First-principles data

Ag6Pt2Pd (space group C2/m, monoclinic) / DFT (r2SCAN) / reflectivity at 450 nm: 57 % / reflectivity at 550 nm: 57 % / reflectivity at 633 nm: 56 % / reflectivity at 650 nm: 56 %
BeLiN2H5F4 (space group Pna21, orthorhombic) / DFT (r2SCAN) / avg. Bader vol. (Li): 3.0 Å³ / avg. Bader vol. (Be): 1.3 Å³ / avg. Bader vol. (N): 13.4 Å³ / avg. Bader vol. (H): 2.6 Å³ / avg. Bader vol. (F): 16.1 Å³
K3CrPu2S6 (space group C2/m) / DFT (r2SCAN) / me* (DOS): 3.0 mₑ / conduction-band effective DOS at 300 K: 1.3e+20 cm⁻³ / energy distance to the next-lowest conduction band with the same spin orientation: 0.00 eV / exchange splitting between the conduction band minima of the two spin channels: 1.00 eV / hole mass: 2.8 mₑ / hole DOS mass mdh: 1.8 mₑ
MnCaNa2Cl6 (space group R3, rhombohedral) / r2SCAN+U+rVV10 / magnetic moment: 0.5 μ_B/atom
VCs3OF5 (space group I4mm, tetragonal) / r2SCAN+U / main component Vzz of the EFG tensor at V: 0.92 ×10²¹ V/m² / electric field gradient asymmetry η at the vanadium nucleus: 0.00 / modulus of the vanadium nuclear quadrupole coupling e²Qq/h: 1.15 MHz / V NQR frequency ν_NQR (highest line): 0.247 MHz / main component Vzz of the EFG tensor at O: -2.58 ×10²¹ V/m² / electric field gradient asymmetry η at the oxygen nucleus: 0.00
AgCuIr (space group P4/nmm, tetragonal) / DFT (r2SCAN) / main component Vzz of the EFG tensor at Cu: 0.62 ×10²¹ V/m² / electric field gradient asymmetry η at the copper nucleus: 0.00 / modulus of the copper nuclear quadrupole coupling e²Qq/h: 3.32 MHz / Cu NQR frequency ν_NQR (highest line): 1.66 MHz / main component Vzz of the EFG tensor at Ag: 1.47 ×10²¹ V/m² / electric field gradient asymmetry η at the silver nucleus: 0.00
double perovskite OsZnBa2O6 / DFT (r2SCAN) / volume magnetization μ0M: 0.18 T / spin polarization P at the Fermi energy: 100 %
Bi2MoTi6 (space group P-62m, hexagonal) / DFT (r2SCAN) / maximum integrated spin magnetization within an atomic sphere: 0.42 μ_B
Pa2CaF11 (space group Ibam, orthorhombic) / DFT (r2SCAN) / main component Vzz of the EFG tensor at Ca: 2.06 ×10²¹ V/m² / electric field gradient asymmetry η at the calcium nucleus: 0.28 / modulus of the calcium nuclear quadrupole coupling e²Qq/h: 2.04 MHz / Ca NQR frequency ν_NQR (highest line): 0.433 MHz
Cu2YLa3O8 (space group P4mm, tetragonal) / hybrid DFT (HSE06) / maximum absolute site-projected moment within Cu spheres: 0.66 μ_B
Pd5CaP (space group P4/mmm, tetragonal) / DFT (r2SCAN) / atomic volume: 16 Å³/atom
K3AgPu2S6 (space group C2/m) / r2SCAN+rVV10 / volume magnetization μ0M: 0.31 T